Calculated properties

Compound & Space group & Theory & Result \\
\hline
orthorhombic Ag9 Sc3 Zn2 & Immm & r²SCAN & NN Ag–Zn separation 2.68 Å; Ag–Ag nearest-neighbor distance 2.76 Å; NN Sc–Ag separation 2.81 Å \\
tetragonal La2 Pt3 Sc1 Sn4 & P$\bar{4}$m2 & r²SCAN & NN Pt–Sn separation 2.65 Å; NN Sc–Sn separation 2.83 Å; NN La–Sn separation 3.42 Å \\
rhombohedral Ga4 La1 Pd1 Ru2 & R$\bar{3}$m & r²SCAN & NN Pd–Ga separation 2.55 Å; NN Ru–Ga separation 2.55 Å; NN La–Ga separation 3.12 Å \\
hexagonal Al3 Ba5 In2 Sn1 & P$\bar{6}$m2 & r²SCAN & Al–Al nearest-neighbor distance 2.76 Å; NN In–Al separation 2.84 Å; NN Ba–In separation 3.56 Å; NN Ba–Sn separation 3.56 Å; NN Ba–Al separation 3.65 Å \\
tetragonal CH$_3$LaO$_7$S & P4$_3$ & r²SCAN+rVV10 & NN H–O separation 0.97 Å; NN H–C separation 1.10 Å; NN C–O separation 1.25 Å; NN S–O separation 1.47 Å; NN La–O separation 2.42 Å \\
tetragonal Mg1 Ni4 P2 & P4$_2$/mnm & r²SCAN & NN Ni–P separation 2.21 Å; NN Mg–P separation 2.65 Å \\
rhombohedral K1 Rh1 Te2 & R$\bar{3}$m & r²SCAN+rVV10 & NN Rh–Te separation 2.69 Å; NN K–Te separation 3.45 Å \\
rhombohedral At1 Br2 Na1 & R$\bar{3}$m & r²SCAN+rVV10 & NN At–Br separation 2.79 Å; NN Na–Br separation 2.95 Å \\
RbMnNpBr6 & P-31c & r²SCAN+U+rVV10 & NN Mn–Br separation 2.71 Å; NN Np–Br separation 2.90 Å; NN Rb–Br separation 3.36 Å \\
cubic F6 Na1 Rb2 W1 & Fm$\bar{3}$m & r²SCAN+U & NN W–F separation 2.07 Å; NN Na–F separation 2.24 Å; NN Rb–F separation 3.05 Å \\
tetragonal Er1 Ni4 P2 & P4$_2$/mnm & r²SCAN & NN Ni–P separation 2.28 Å; NN Er–P separation 2.78 Å \\
Y3PdAl3Ge2 & P-62m & r²SCAN & NN Pd–Al separation 2.67 Å; NN Al–Ge separation 2.75 Å; NN Y–Pd separation 2.89 Å \\